Simulation summary

We ran PET-OMat-S (machine-learned potential) on TaWMo3 [Cm] and found that its softest optical mode frequency at q = 0 (negative if unstable) is 134.6 cm-1.
We ran PET-OMat-S (machine-learned potential) on Ce1 Ge1 Ni2 Si1 [#107] and found that its softest optical mode frequency at q = 0 (negative if unstable) is 70.82 cm-1.